Cu5Sn (C2/m)
functional: MACE-MPA-0 (machine-learned potential)
formation energy: 0.01 eV per atom

Tl6AlGaPtO8 (F-43m)
functional: DFT (r2SCAN)
formation energy: -1.29 eV per atom

C6H2Ga2Cl2O4 (P-1)
functional: r2SCAN+D3(BJ)
formation energy: -0.73 eV per atom

SnGe10C3 (Imm2)
functional: PET-MAD-S 1.6 (machine-learned potential)
formation energy: 0.67 eV per atom

NiSe2 (P63/mmc)
functional: r2SCAN+rVV10
formation energy: -0.15 eV per atom
expt.: NiSe2 (Pa-3): formation enthalpy -108.78 kJ/mol

Ca8BiPTe4Br2 (C222)
functional: PET-OMat-S (machine-learned potential)
formation energy: -1.53 eV per atom

K2GeI4 (I4/mmm)
functional: PET-OMAD-S (machine-learned potential)
formation energy: -1.08 eV per atom

La2Ir4Si4ON (P4/mmm)
functional: vdW-DF-cx
remark: doubtful: it includes the strain energy of another functional's geometry
formation energy: -1.30 eV per atom